DFT results

Crystal	Space group	System	Theory	Remark	Result
ZrTi₃Si₄	Cmc2₁, no. 36	(100) biaxial strain, ε = +3%	RPBE	-	average DOS within approximately ±0.4 eV of the Fermi level 0.445 states/eV per atom
Sn₄S₅Te₃	Cm, no. 8	(100) biaxial strain, ε = -1.5%	DFT-LDA	-	average DOS within approximately ±0.4 eV of the Fermi level 0.226 states/eV per atom
Ga₃B₃N₄P₂	P3m1, no. 156	keeping the Al₃B₃N₄P₂ lattice	vdW-DF-cx	-	average DOS within approximately ±0.4 eV of the Fermi level 0.237 states/eV per atom
Ag₂ZnSiH₈	P3m1, no. 156	-	DFT (PBE)	-	average DOS within approximately ±0.4 eV of the Fermi level 0.134 states/eV per atom
Ti₂NbCo₈Cu	Pmm2, no. 25	-	MS2	-	average DOS within approximately ±0.4 eV of the Fermi level 1.244 states/eV per atom
Pu2C3-type La₂C₃	-	uniaxial strain ∥ [111]: -0.5%	DFT (PBE)	doubtful: the cells may differ in a second way, such as a distortion that only some of them made, so their differences needn't come from the stated change	average DOS within approximately ±0.4 eV of the Fermi level 0.612 states/eV per atom; E_strain -1.430 meV/atom; longitudinal stress in uniaxial tension (+) or compression (−) 0.178 GPa
HfW₃S₄O₄	Cmmm, no. 65	-	DFT (PBE)	-	average DOS within approximately ±0.4 eV of the Fermi level 0.403 states/eV per atom
Hf₃SnSe₈	P3̄m1, no. 164	-	DFT-LDA	-	average DOS within approximately ±0.4 eV of the Fermi level 0.197 states/eV per atom
Ga₂InN₃	P3̄m1, no. 164	keeping the Sc₂InN₃ lattice	DFT (PBEsol)	doubtful	average DOS within approximately ±0.4 eV of the Fermi level 0.101 states/eV per atom
Ti₃Mo₃CN₅	P3m1, no. 156	-	AM05	-	average DOS within approximately ±0.4 eV of the Fermi level 0.485 states/eV per atom
Au₂CuSn₃	Cm, no. 8	(010) biaxial strain, ε = -1%	DFT-LDA	doubtful	average DOS within approximately ±0.4 eV of the Fermi level 0.371 states/eV per atom
ScMnCo	Amm2, no. 38	(100) biaxial strain, ε = -1%	r²SCAN+rVV10	-	average DOS within approximately ±0.4 eV of the Fermi level 0.834 states/eV per atom; spin polarisation near the Fermi level -4.71 %; maximum local spin moment 2.873 μB